Computed values

* 2×1-reconstructed diamond(001) surface, otherwise fully H-terminated, reaction SiH2(g) → SiH2* (addition to dangling bonds; the Si atom bridges the two sites) at the two atoms of one dimer (bare C and bare C), 1.01 nm² cell: r2SCAN+rVV10 length of the new Si-C bond in the product (shorter of two) 1.85 Å, length of the new Si-C bond in the product (longer of two) 1.85 Å